Calculated properties

- Sc$_{2}$NiAg(110) (P4/mmm, No. 123), 6.7 Å thick film: LDA density of states within about 0.2 eV of the Fermi level 0.826 states/eV per atom
- Hf$_{5}$MoRu$_{4}$ (P4/mmm, No. 123): HSE06 density of states within about 0.2 eV of the Fermi level 0.359 states/eV per atom
- LuCuSi (P63/mmc): optB88-vdW density of states within about 0.2 eV of the Fermi level 0.359 states/eV per atom
- Cu$_{3}$Ge (Pm$\bar{3}$m, No. 221): LDA density of states within about 0.2 eV of the Fermi level 0.309 states/eV per atom, mean Fermi velocity 10.23 10⁵ m/s
- IrO2 (P42/mnm), (100) surface, 6.7 Å film: r2SCAN (remark: doubtful: the cells may differ in a second way, such as a distortion that only some of them made, so their differences needn't come from the stated change) density of states within about 0.2 eV of the Fermi level 0.747 states/eV per atom
- Sr$_{3}$AgIn(001) (Cmcm, No. 63), 11.3 Å thick film: HSE06 (remark: doubtful) density of states within about 0.2 eV of the Fermi level 0.762 states/eV per atom
- MnPt$_{2}$Al$_{4}$(10$\bar{1}$1) (R$\bar{3}$m, No. 166), 10.8 Å thick film: BEEF-vdW density of states within about 0.2 eV of the Fermi level 0.509 states/eV per atom, spin polarisation near the Fermi level -53.08 %, largest spin moment on one atom 2.547 μB
- MnPd$_{2}$Ga, (100)-oriented slab, film thickness ca. 8 Å, Miller indices {110} referred to the underlying tetragonal lattice: LDA (remark: doubtful) density of states within about 0.2 eV of the Fermi level 0.602 states/eV per atom, spin polarisation near the Fermi level -10.56 %
- Ni5Ge (Cmmm), (010) surface, 10.4 Å film: r2SCAN density of states within about 0.2 eV of the Fermi level 0.880 states/eV per atom, spin polarisation near the Fermi level -59.56 %, largest spin moment on one atom 0.465 μB
- Hf$_{2}$Au$_{8}$Zn(001) (Immm, No. 71), 12.7 Å thick film: r2SCAN density of states within about 0.2 eV of the Fermi level 0.375 states/eV per atom
- In$_{2}$Te(010) (C2/m, No. 12), 10.9 Å thick film: r2SCAN density of states within about 0.2 eV of the Fermi level 0.321 states/eV per atom
- CaY$_{2}$Ru, (110)-oriented slab, around 10 Å in thickness, indices relative to the ordered structure's axes, outermost Ca exchanged for Sr: PBEsol density of states within about 0.2 eV of the Fermi level 1.000 states/eV per atom